Calculations on the V_O (q = 0) defect in cubic KTaO3 (O-rich) with DFT (r2SCAN) yield a ΔEf of 6.06 eV.

Calculations on YBS3 (Pna21) with hybrid DFT (HSE06) yield a calculated direct band gap of 3.35 eV.

Calculations on Mg-doped GaAs (10^18.85 cm⁻³) grown at 900 °C with an anion share of 0.54 with VASP (PBEsol) yield a decimal logarithm of the hole number density per cubic centimetre of 18.85, an acceptor energy level of 0.0202 eV and a μ − μ_sat of -0.386 eV.

Calculations on Be-doped GaAs (10^17.05 cm⁻³) grown at 800 °C with an anion share of 0.7 with VASP (PBEsol with hybrid band edges) yield a decimal logarithm of the hole number density per cubic centimetre of 17.02, an acceptor energy level of 0.0202 eV, a log10 dopant solubility [cm^-3] of 20.27 and a μ − μ_sat of -1.36 eV.

Calculations on GeS (#29) with hybrid DFT (HSE06) yield a calculated Eg of 1.49 eV. In the lab, GeS (phase not stated) shows a band gap of 1.65 eV (indirect, bulk).

Calculations on Tl2TiF6 (#164) with DFT (r2SCAN) yield a volume per atom of 16.1 Å3/atom.

With DFT (PBE), we obtain for the (100) surface of Ni5S8 (F-43m) (no spin) a specific surface energy of 0.30 J/m^2.

With DFT (PBE), we obtain for LiBaPdGe (10-1) (#11) a specific surface energy of 0.50 J/m^2.

Calculations on As-doped ZnTe (10^16.75 cm⁻³) grown at 750 °C with an anion share of 0.35 with HSE (33% exact exchange) with PBEsol spin-orbit shift yield an acceptor energy level of 0.0481 eV.

With DFT (r2SCAN), we obtain for ScNiAs (F-43m) a total magnetic moment per atom of 0.00 μB/atom.

Calculations on CuBSeS (#24) with DFT (r2SCAN) yield a volume per atom of 15.4 Å3/atom.

Calculations on Na-doped SnSe (10^18.85 cm⁻³) grown at 440 °C with an anion share of 1 with VASP (PBEsol with hybrid band edges) yield a decimal logarithm of the hole number density per cubic centimetre of 18.99, a log10 of the compensating charge density in cm⁻³ of 13.4 and a μ − μ_sat of -0.297 eV.

Calculations on the (001)-oriented silicon surface with 1 Cl and 2 Ge as extra atoms (structure no. 717024) with our DFT code (PBEsol) yield an energy difference ΔE with respect to the starting configuration of -0.48 eV.

With DFT (PBE), we obtain for spinel Ni3S4 a heat of formation of -0.39 eV per atom. Experimentally, Ni3S4 (Fd-3m) has a formation enthalpy of -301.11 kJ/mol (298 K).

Calculations on NaZn3AlS5 (010) (#36) with r2SCAN+rVV10 yield an ionisation energy of 4.01 eV.

Calculations on Zn2GeS4 (#121) with r2SCAN+rVV10 yield a volume per atom of 20.8 Å3/atom.